{"formula": "clean Pt(111) surface", "case": "one impact of a neutral 14.3 eV Xe atom, polar angle of incidence 45°, impact parameters of 1.71 Å and 0.47 Å with respect to two first-layer Pt atoms, surface temperature 0 K, depth counted downward from the top host atom", "xc": "r²SCAN molecular dynamics", "remark": "one trajectory, not a mean", "potential energy change ΔV at 1.3 fs along the trajectory [eV]": -0.06, "potential energy change ΔV at 16.5 fs along the trajectory [eV]": -0.10, "potential energy change ΔV at 30.6 fs along the trajectory [eV]": -0.11, "potential energy change ΔV at 44.8 fs along the trajectory [eV]": -0.02, "potential energy change ΔV at 59 fs along the trajectory [eV]": 0.37, "potential energy change ΔV at 73.7 fs along the trajectory [eV]": 2.25}
{"formula": "Si(111), with one Cl on each top Si atom", "case": "recoil ejection of SiCl from the surface, kick 25° from the outward normal at a random open azimuth to the group SiCl as a whole, which has 3 Si-Si bonds to the surface and whose Si lies 2.06 Å below the highest atom, 1.15 nm² cell at 0 K, one trajectory after a recoil of 9.819 eV", "xc": "r²SCAN molecular dynamics", "potential energy change ΔV at 11.27 fs along the trajectory [eV]": 1.13, "potential energy change ΔV at 21.69 fs along the trajectory [eV]": 2.82, "potential energy change ΔV at 37.35 fs along the trajectory [eV]": 4.76, "potential energy change ΔV at 54.16 fs along the trajectory [eV]": 5.60, "potential energy change ΔV at 71.31 fs along the trajectory [eV]": 5.68, "potential energy change ΔV at 92.53 fs along the trajectory [eV]": 6.39}
{"formula": "clean Si₀.₅Ge₀.₅(100) with the p(2×2) buckled-dimer reconstruction", "case": "recoil ejection of Ge from the surface, kick 50° from the outward normal at a random open azimuth to the Ge atom, which has 2 Ge-Ge and 1 Ge-Si bonds to the surface and is outermost, 1.22 nm² cell at 0 K, one trajectory after a recoil of 11.74 eV", "xc": "r²SCAN molecular dynamics", "potential energy change ΔV at 14.46 fs along the trajectory [eV]": 1.29, "potential energy change ΔV at 30.63 fs along the trajectory [eV]": 3.26, "potential energy change ΔV at 50.62 fs along the trajectory [eV]": 4.48, "potential energy change ΔV at 71.95 fs along the trajectory [eV]": 5.04, "potential energy change ΔV at 96.1 fs along the trajectory [eV]": 5.17, "potential energy change ΔV at 122.44 fs along the trajectory [eV]": 5.15}
{"formula": "monoclinic HfO₂(1̄11) after fluorination to a coverage of 18.3 F/nm²", "case": "one impact of a neutral 5 eV H atom, incident along the normal, aimed at a point 0.1 Å from the highest Hf atom, on a line that passes 0.54 Å from F 1.8 Å above the top and 0.10 Å from Hf at the top, slab at 0 K, depths below the host's highest atom, negative above it", "xc": "r²SCAN molecular dynamics", "remark": "the total energy wasn't well conserved; one trajectory, not a mean", "potential energy change ΔV at 81.8 fs along the trajectory [eV]": 0.52}
{"formula": "monolayer MoS₂", "case": "one impact of a neutral 25 eV He atom, incident along the normal, aimed at a point 0.1 Å from the highest Mo atom, on a line that passes 1.77 Å from S at the top and 1.80 Å from S at the top, slab at 0 K, depths below the host's highest atom, negative above it", "xc": "r²SCAN molecular dynamics", "remark": "one trajectory, not a mean", "potential energy change ΔV at 12.5 fs along the trajectory [eV]": 9.09, "potential energy change ΔV at 14.9 fs along the trajectory [eV]": 4.46, "potential energy change ΔV at 17.1 fs along the trajectory [eV]": 1.82, "potential energy change ΔV at 19.1 fs along the trajectory [eV]": 1.10, "potential energy change ΔV at 21.2 fs along the trajectory [eV]": 1.18, "potential energy change ΔV at 64.7 fs along the trajectory [eV]": 1.86}
{"formula": "clean W(100) surface", "case": "one impact of a neutral 25 eV He atom, incident at 90° to the surface plane, undeflected path 1.87 and 0.60 Å from W atoms at the top and 1.5 Å below it, respectively, target temperature 0 K, depth increasing inward from the highest host atom", "xc": "r²SCAN molecular dynamics", "remark": "one trajectory, not a mean", "potential energy change ΔV at 0.4 fs along the trajectory [eV]": 0.07, "potential energy change ΔV at 2.3 fs along the trajectory [eV]": 0.25, "potential energy change ΔV at 4.1 fs along the trajectory [eV]": 0.68, "potential energy change ΔV at 6.1 fs along the trajectory [eV]": 1.59, "potential energy change ΔV at 8 fs along the trajectory [eV]": 3.23, "potential energy change ΔV at 10.1 fs along the trajectory [eV]": 6.97}
{"formula": "(0001) surface of graphite", "case": "one impact of a neutral 5 eV Ar atom, polar angle of incidence 60°, impact parameters of 1.42 Å and 1.17 Å with respect to two first-layer C atoms, surface temperature 0 K, depth counted downward from the top host atom", "xc": "r²SCAN molecular dynamics", "remark": "the total energy wasn't well conserved; one trajectory, not a mean", "potential energy change ΔV at 72.8 fs along the trajectory [eV]": 1.00, "potential energy change ΔV at 88.4 fs along the trajectory [eV]": 0.85, "potential energy change ΔV at 104 fs along the trajectory [eV]": 0.71, "potential energy change ΔV at 119.6 fs along the trajectory [eV]": 0.65, "potential energy change ΔV at 150.7 fs along the trajectory [eV]": 0.56, "potential energy change ΔV at 166.3 fs along the trajectory [eV]": 0.51}
{"formula": "initially bare Cu(111), after adding 9.1 Cl per nm²", "case": "one impact of a neutral 50 eV Ar atom, incident along the normal, aimed at a point 0.1 Å from the middle of the widest gap between the top atoms, on a line that passes 0.09 Å from Cu 0.5 Å below the top and 1.39 Å from Cu 2.5 Å below the top, slab at 0 K, depths below the host's highest atom, negative above it", "xc": "r²SCAN molecular dynamics", "remark": "the pseudopotentials make the closest collision's repulsion too high; one trajectory, not a mean", "potential energy change ΔV at 31.4 fs along the trajectory [eV]": 12.87, "potential energy change ΔV at 45.6 fs along the trajectory [eV]": 8.72, "potential energy change ΔV at 59.4 fs along the trajectory [eV]": 23.31, "potential energy change ΔV at 72.6 fs along the trajectory [eV]": 17.06, "potential energy change ΔV at 85.7 fs along the trajectory [eV]": 23.33, "potential energy change ΔV at 98.6 fs along the trajectory [eV]": 25.38}
{"formula": "pristine RuAl(110)", "case": "recoil ejection of Al from the surface, kick along the outward normal to the Al atom, which has 6 Al-Ru and 4 Al-Al bonds to the surface and lies 0.01 Å below the highest atom, 1.00 nm² cell at 0 K, one trajectory after a recoil of 7.821 eV", "xc": "r²SCAN molecular dynamics", "potential energy change ΔV at 7.29 fs along the trajectory [eV]": 0.53, "potential energy change ΔV at 15 fs along the trajectory [eV]": 1.59, "potential energy change ΔV at 22 fs along the trajectory [eV]": 2.69, "potential energy change ΔV at 31.51 fs along the trajectory [eV]": 3.95, "potential energy change ΔV at 42.53 fs along the trajectory [eV]": 4.86, "potential energy change ΔV at 52.99 fs along the trajectory [eV]": 5.42}
{"formula": "structurally rearranged model of a-Si₃N₄ with F and NH species", "case": "recoil ejection of H from the surface, one trajectory with 5.804 eV imparted along the outward normal to the topmost atom, H, held to the surface by 1 H-N bond, 1.16 nm² surface cell at 0 K", "xc": "r²SCAN molecular dynamics", "remark": "a learned potential made the glass", "potential energy change ΔV at 1.71 fs along the trajectory [eV]": 1.81, "potential energy change ΔV at 4 fs along the trajectory [eV]": 3.98, "potential energy change ΔV at 9.06 fs along the trajectory [eV]": 5.05, "potential energy change ΔV at 15.49 fs along the trajectory [eV]": 5.09, "potential energy change ΔV at 22.61 fs along the trajectory [eV]": 5.07}
{"formula": "bare Pd(110)", "case": "recoil ejection of Pd from the surface, kick along the outward normal to the Pd atom, which has 7 Pd-Pd bonds to the surface and is outermost, 0.86 nm² cell at 0 K, one trajectory after a recoil of 5.061 eV", "xc": "r²SCAN molecular dynamics", "potential energy change ΔV at 17.2 fs along the trajectory [eV]": 0.52, "potential energy change ΔV at 36.91 fs along the trajectory [eV]": 1.43, "potential energy change ΔV at 59.46 fs along the trajectory [eV]": 2.32, "potential energy change ΔV at 81.36 fs along the trajectory [eV]": 3.01, "potential energy change ΔV at 113 fs along the trajectory [eV]": 3.69, "potential energy change ΔV at 148.98 fs along the trajectory [eV]": 4.15}
{"formula": "clean Ru(0001) + 5.3 H/nm²", "case": "recoil ejection of H from the surface, single trajectory, topmost H bonded to 3 Ru atoms of the slab and given 3.034 eV of kinetic energy along the outward normal, 0.76 nm² supercell, T = 0 K", "xc": "r²SCAN molecular dynamics", "potential energy change ΔV at 2.3 fs along the trajectory [eV]": 0.56, "potential energy change ΔV at 5.06 fs along the trajectory [eV]": 1.62, "potential energy change ΔV at 9.04 fs along the trajectory [eV]": 2.45, "potential energy change ΔV at 14.02 fs along the trajectory [eV]": 2.73}